First-principles data

a free-standing (110) film of 6 cation layers cut from tetragonal (P42/nmc) HfO2, indexed on a 3.6 × 3.6 × 5.2 Å cell, with 2 HCl taken up on each face per 26 Å² cell | one-shot HSE06 on r2SCAN+rVV10 orbitals and geometries (remark: not checked against measurements; it may have no barrier to the lower form; sensitive to the arrangement of H; only metastable; the k-mesh can miss a band edge) | E_vac − E_VBM averaged over both surfaces 8.72 eV | electron affinity averaged over both surfaces 3.23 eV | computed bandgap (counting any surface states) 5.49 eV
free-standing (001) slab of monoclinic (P21/c) ZrO2 with 2 cation layers, pristine surface | r2SCAN+rVV10 (remark: the same calculation in HSE06 missed its lab check; it may have no barrier to the lower form; only metastable; the k-mesh can miss a band edge) | ionisation energy from the bulk band edge (mean of both faces) 7.21 eV
Pca2_1 Hf0.5Zr0.5O2 (110) slab in vacuum (8 cation layers), polar axis: c, cation order: alternating Hf/Zr planes, cell: 1×2, adsorbates: none | r2SCAN+rVV10 (remark: the same calculation in HSE06 missed its lab check; the k-mesh can miss a band edge) | ionisation energy from the bulk band edge (mean of both faces) 6.16 eV